Calculated properties

1. C8H4N2 [Pmn21, orthorhombic]: r2SCAN+rVV10 stiffness coefficient c44 9.4 GPa, stiffness coefficient c55 0.3 GPa, stiffness coefficient c66 -0.4 GPa